1. tetragonal Al2Ag4Mg (I4/mmm, No. 139): r²SCAN energy of formation -0.02 eV per atom
2. monoclinic ordered W0.5Mo0.5 (P21/m, No. 11): r²SCAN elastic constant (C46) 20.7 GPa
3. LaAuGa2 (Cmcm): r²SCAN unscreened plasma energy of free electrons 3.30 eV, least unscreened plasma energy over polarisations 3.05 eV, lowest plasmon 12.61 eV, sunlight absorbed by an opaque piece 40 %, daylight through a 10 nm film 17 %, width of hyperbolic range 0.00 eV
4. orthorhombic NbAuCs2S4 (Fddd, No. 70): HSE06 theoretical band gap 2.53 eV
5. monoclinic Ni2Sc5 (C2/c, No. 15): r²SCAN net moment 0.00 μB per atom
6. monoclinic Gd2CaB10O19 (C2, No. 5): r²SCAN energy above hull 0.0 meV/atom, cohesive energy 6.83 eV/atom, density 4.03 g/cm³
7. orthorhombic Pd3K2Se4 (Fddd, No. 70): r2SCAN + SOC r2SCAN gap with the coupling 0.91 eV
8. monoclinic LaP5O14 (P21/c, No. 14): r²SCAN electrons per atom (filled shells, La 5d) 1.0, band centre from the valence band top (filled shells, La 5d) -3.52 eV, electrons per atom (filled shells, La 4f) 0.2, band centre from the valence band top (filled shells, La 4f) -2.27 eV, electrons per atom (filled shells, P 3p) 1.1, band centre from the valence band top (filled shells, P 3p) -5.87 eV
9. ScZr4Zn5 (P4/mmm): r²SCAN bulk modulus 107 GPa
10. orthorhombic Ga8Pd3Ba3 (Immm, No. 71): r²SCAN resistivity times mean free path along worst axis 46.3 ×10⁻¹⁶ Ω m²
11. PrGdCl3 (C2/m): r2SCAN+rVV10 hole mass (at 5° from a) 2.7 m_e, hole mass (along b) 3.7 m_e, hole mass (at 5° from the normal to the ab plane) 18 m_e
12. tetragonal AgSc2Ge2 (P4/mbm, No. 127): r²SCAN field gradient Vzz (Sc) 1.78 ×10²¹ V/m², field gradient's asymmetry (Sc) 0.98, quadrupole coupling size (Sc) 9.48 MHz, highest NQR line (Sc) 1.82 MHz, field gradient Vzz (Ag) -0.66 ×10²¹ V/m², field gradient's asymmetry (Ag) 0.00
13. RbCeNiS3 (Cmcm): r2SCAN+rVV10 bulk over shear modulus 1.59, longitudinal sound speed 3.89 km/s, transverse sound speed 2.28 km/s, mean sound speed 2.53 km/s, Debye temperature 258 K, minimum lattice thermal conductivity 0.55 W/(m K)
14. tetragonal Pd3Fe (I4/mmm, No. 139): r²SCAN mean Bader basin volume (Fe) 10.8 Å³, mean Bader basin volume (Pd) 15.6 Å³
15. monoclinic Be2AgKF6 (C2/c, No. 15): r²SCAN volume 12.8 Å³ per atom
16. monoclinic Sn2Pd2Sr (C2/m, No. 12): r²SCAN resistivity times mean free path along worst axis 19.3 ×10⁻¹⁶ Ω m²
17. orthorhombic Zn3Sr2 (Cmcm, No. 63): r²SCAN width of hyperbolic range 0.00 eV, mean interband ε2 from 800 to 2500 nm 30
18. monoclinic KRbGeS3 (C2/m, No. 12): r2SCAN+rVV10 electron density of states mass 1.1 m_e, effective density of conduction states at 300 K 2.9e+19 per cm³, distance to the next conduction band 0.87 eV, hole mass 3.2 m_e, hole density of states mass 4.1 m_e, effective density of valence states at 300 K 2.1e+20 per cm³
19. tetragonal Fe2Cu2Sr3O5S2 (I4/mmm, No. 139): r2SCAN shifted to the HSE06 gap theoretical onset above band gap 0.25 eV, onset of direct absorption at 10 per μm 3.51 eV, direct absorption at 589 nm 0.00 per μm, efficiency of an ideal solar cell 0.5 μm thick by direct absorption 10.9 %
20. monoclinic Dy2PmNa3Te6 (C2/m, No. 12): r2SCAN+rVV10 electron mass (along a) 0.39 m_e, electron mass (along b) 0.40 m_e, electron mass (normal to the ab plane) 0.60 m_e
21. monoclinic SnGaIn3 (P21/m, No. 11): r²SCAN reflectance (450 nm) 86 %, reflectance (550 nm) 86 %, reflectance (633 nm) 86 %, reflectance (650 nm) 86 %
22. hexagonal Ni2Ac2I (P-6m2, No. 187): r2SCAN+rVV10 volume 28.0 Å³ per atom
23. monoclinic URb3I2Br6 (C2/m, No. 12): r2SCAN+U mean electron mass 30.00 electron masses
24. orthorhombic Au6AgPd5 (Cmmm, No. 65): r²SCAN colour CIELAB (L*) 80, colour CIELAB (a*) 1, colour CIELAB (b*) 5, colour CIELAB (C*) 5
25. trigonal Ir2BiO6 (P-31m, No. 162): r²SCAN electron mass (in the ab plane) 7.7 m_e, electron mass (along c) 7.1 m_e
26. cubic Cr4InS8 (F-43m, No. 216): r²SCAN mean Bader charge (In) 1.37 e, mean Bader charge (Cr) 1.41 e, mean Bader charge (S) -0.88 e
27. orthorhombic V2CoMg2O8 (Cmce, No. 64): r2SCAN+U site moments (Co) 2.59 μB, site moments (V) 0.04 μB
28. Sr3Pd2Ga (Pnma): r²SCAN theoretical band gap 0.00 eV
29. monoclinic UCr2Li3Te6 (C2/m, No. 12): r2SCAN+rVV10 volume 25.2 Å³ per atom
30. Cs3MnF7 (P4/mbm): r2SCAN+U net moment 0.27 μB per atom
31. monoclinic ScY5As6 (C2/m, No. 12): r²SCAN plasma frequency 1.88 eV, rms Fermi velocity 6.31 ×10⁵ m/s, resistivity times mean free path 89.9 ×10⁻¹⁶ Ω m², lowest plasma frequency 1.85 eV, highest plasma frequency 1.91 eV, resistivity times mean free path along best axis 87.2 ×10⁻¹⁶ Ω m²
32. monoclinic Pb2As2O7 (C2/m, No. 12): r²SCAN volume 16.5 Å³ per atom